First-principles data

Calculations on La3FeAlS7 (space group P63) with DFT-r2SCAN yield a magnetic moment of 0.0 μ_B/atom.

With DFT-r2SCAN, we obtain for Co5HfSc2B2 (space group P4/mbm) a magnetic moment of 0.0 μ_B/atom.

With DFT-r2SCAN, we obtain for Ir6Ni5V (space group Immm) a magnetic moment of 0.1 μ_B/atom.

With r2SCAN+U, we obtain for Rb2Cr2O(AsO4)2 (space group Pnma) a magnetic moment of 0.1 μ_B/atom.